Computed values

r2SCAN predicts that InPd₃Mn (space group C2/c) has a density of states at the Fermi level of 0.34 per eV per atom. r2SCAN gives NiCu7Zn4 (space group P-1) a density of states at the Fermi level of 0.32 per eV per atom. r2SCAN gives MoScC₂ (space group P6₃/mmc) a density of states at the Fermi level of 0.69 per eV per atom. r2SCAN gives Mo₃TaZr₂ (space group R-3m) a density of states at the Fermi level of 0.60 per eV per atom.